crystal, system, functional, remark, stable charge state q at EF = EV (amorphous HfO2) [e], thermodynamically stable charge state for EF at the a-HfO2 CBM [e]
"missing O atom with H added, near the boundary of amorphous HfO2 on amorphous Al2O3", distance from interface 1 into the amorphous Al2O3: 1.9 Å, r²SCAN, one site in one model; shallow levels aren't counted; the passivant doesn't stay bonded at the defect, 3, 1